Crystal; Symmetry; Case; Functional; Remark; ∂(ε(+1/0) − E_VBM)/∂P [meV/GPa]; Linear pressure coefficient of E_CBM − ε(+1/0) [meV/GPa]
quartz (silica); P3_221; Ga replacing Si paired with S replacing O (Ga_{Si}–S_{O}), lowest formation energy configuration for each q; DD-r²SCAN; "depends on the cell's size; not checked against measurements"; 203; -74